According to HSE, In on the Sn site (InSn) in tetragonal rutile SnO2 (charge +1, spin 1, about C2v symmetry, nucleus: Sn with 6 O at 2.05 to 2.08 Å, 4.79 Å from the atom with the most spin, mean of 4 alike) (remark: the isotropic part lacks core polarization) has a smallest-magnitude ¹¹⁹Sn A-tensor principal component of 7.67 MHz, an A(¹¹⁹Sn) principal value (middle in magnitude) of 9.00 MHz and an A(¹¹⁹Sn) principal value (largest in magnitude) of 9.11 MHz.